Simulation summary

Within harmonic transition-state theory on r2SCAN+rVV10//rev-vdW-DF2, the reaction Ru(C2H5)Cp(CO)2* + O* → Ru(C2H5)Cp(CO)* + CO2* on Ru(0001) precovered with 7.5 O per nm² (1.59 nm² cell) (remark: the same calculation in rev-vdW-DF2 missed its lab check on clean surfaces' barriers; an adsorbed state may be short-lived; the barrier may be too low, as DFT didn't follow the whole path; may be too fast, as any rise to the separated fragments isn't counted) is found to have a log₁₀(k_1/s⁻¹), forward step, per site with θ = 1 for each adsorbed reactant, T = 200 °C of -3.7, a log₁₀(k_1/s⁻¹), forward step, per site with θ = 1 for each adsorbed reactant, T = 300 °C of -0.7 and a log₁₀(k_1/s⁻¹), forward step, per site with θ = 1 for each adsorbed reactant, T = 400 °C of 1.4.

the elementary step CH₃CC* + * → CH₂CC* + H* on Mo(110) was studied in harmonic transition-state theory on optB88-vdW//rev-vdW-DF2 (remark: the same calculation in rev-vdW-DF2 missed its lab check on barriers), where its log₁₀ of the forward rate constant k_f (s⁻¹) at 200 °C equals 6.0, its log₁₀ of the forward rate constant k_f (s⁻¹) at 300 °C equals 7.2, its log₁₀ of the forward rate constant k_f (s⁻¹) at 400 °C equals 8.0 and its log10 of the reverse rate constant in s⁻¹ at 300 °C, per site at unit coverages equals 7.9.